Simulation summary

Compound & Space group & Theory & Formation enthalpy [eV/atom] \\
\hline
orthorhombic BaCaCdSb$_2$ & Cmc2$_1$ & PET-MAD-S 1.6 (machine-learned potential) & -1.1 \\
TiVB4 & P6/mmm & GGA-PBEsol & -1.0 \\
ScPtBi & F-43m & DFT-LDA & -1.0 \\
In4N3Sb & R3m & GGA-PBEsol & 0.1 \\
Li2ThSnSe4 & P2/m & PET-MAD-S 1.6 (machine-learned potential) & -1.4 \\
tetragonal LaPdMnGe$_2$ & I-4m2 & GAM & -0.5 \\
cubic PdCuIn$_2$ & Fm-3m & GGA-PBEsol & -0.2 \\
orthorhombic LaNiB$_2$ & Amm2 & r2SCAN meta-GGA & -0.3 \\